First-principles data

| formula | symmetry | functional | result |
|---|---|---|---|
| AlAuTi | No. 194 | r2SCAN | elastic constant (C11) 251 GPa; elastic constant (C12) 113 GPa; elastic constant (C13) 84.3 GPa; elastic constant (C33) 190 GPa; elastic constant (C44) 55.2 GPa |
| NbCr2MnO8 | No. 65 | r2SCAN+U | shear modulus 109 GPa; Young's modulus 282 GPa; Poisson ratio 0.29; density 5.19 g/cm³; hydrostatic bulk modulus 221 GPa; universal anisotropy index 1.8 |
| Ba2Zn2AsPO | Cm | HSE06 | computed least direct gap 1.56 eV; computed band gap with spin-orbit coupling 1.53 eV |
| AuAg2PdBa6 | No. 14 | r2SCAN | field gradient Vzz (Pd) -1.72 ×10²¹ V/m²; field gradient's asymmetry (Pd) 0.79; quadrupole coupling size (Pd) 27.4 MHz; highest NQR line (Pd) 7.50 MHz; field gradient Vzz (Ag) -3.41 ×10²¹ V/m²; field gradient's asymmetry (Ag) 0.91 |
| ZnMg4Ba | No. 51 | r2SCAN | formation energy -0.1 eV per atom |
| C10H8I2N2Zn | No. 15 | r2SCAN+rVV10 | distance to the next valence band 0.00 eV |
| UEu6O12 | No. 148 | r2SCAN | mean electron effective mass 14.00 electron masses |
| In2SnBi | Pmmn | r2SCAN+rVV10 | volume 28 Å³ per atom |